compound & symmetry & case & method & remark & result \\
\hline
MgMoO4 & C2/c & sheet, 1 layer & PET-MAD-S 1.6+D3(BJ) (machine-learned potential) & - & energy of cleavage 0.42 J m-2 \\
Ba5Pd2Sn & Fmmm & neutral H interstitial, 32-atom cell, from the pure elements & r2SCAN meta-GGA & doubtful & defect formation energy -1.10 eV \\
Pt4CaGe2 & P42/mnm & neutral Ge_i defect, simulation box of 28 atoms & DFT (PBEsol) & - & near-Fermi-level density of states (DOS, window half-width ≈ 0.4 eV) 0.388 states/eV per atom \\
Al6N5P & P31m & Ge_P defect, 1-in-6 replacement & r2SCAN+D3(BJ)-ATM & - & substitution energy 3.94 eV \\
ZnPd2PtSc4 & R-3m & Lu_Sc defect (14-fold site), 1-in-16 replacement & GAM & - & near-Fermi-level density of states (DOS, window half-width ≈ 0.4 eV) 0.846 states/eV per atom \\
Al3PtY4 & Pmm2 & - & OFR2 & - & near-Fermi-level density of states (DOS, window half-width ≈ 0.4 eV) 0.832 states/eV per atom \\
SnGaMg5 & P4/mmm & Zn_Ga defect, 1-in-8 replacement & DFT-LDA & doubtful: it includes the strain energy of another functional's geometry & substitution energy 0.48 eV \\
Ir3Ti4 & P-1 & neutral V_Ir defect (site 2 of 3), 28-site supercell, μ_Ti at the Ti-rich limit & DFT (PBEsol) & - & defect formation energy 0.47 eV \\
CuIn2AsS2 & I-4m2 & (100) surface, 10.2 Å film & r2SCAN+D3(BJ) & - & work function 4.45 eV \\
Ge2STe & P21/m & (010) surface, 10.0 Å film & r2SCAN meta-GGA & - & conduction band minimum below the vacuum level 4.05 eV \\
YKTe2 (10-10) surface & R-3m & thickness t = 7.7 Å & sX-LDA & - & calculated E_g (direct) 1.265 eV \\
Au3Mg4As & R-3m & Cd_Au defect (14-fold site), 1-in-12 replacement & HSE06 hybrid DFT & - & near-Fermi-level density of states (DOS, window half-width ≈ 0.4 eV) 0.246 states/eV per atom \\
Zn3Ti3N & Fd-3m & Cd_Zn defect (12-fold site), 1-in-12 replacement & HSE06 hybrid DFT & - & near-Fermi-level density of states (DOS, window half-width ≈ 0.4 eV) 0.491 states/eV per atom \\
CoBaSi (100) surface & P4/nmm & thickness t = 9.7 Å & r2SCAN+rVV10 & doubtful: it includes the strain energy of another functional's geometry & surface energy γ 1.08 J m-2 \\
NiHf2Si3 & Fmmm & - & WC & doubtful: it includes the strain energy of another functional's geometry & ΔE_f -0.72 eV/atom \\
SrZrCu10 & Pmmm & Zn substituting for Cu (site 2 of 5), 1 in 20 & HSE06 hybrid DFT & - & substitution energy -0.27 eV \\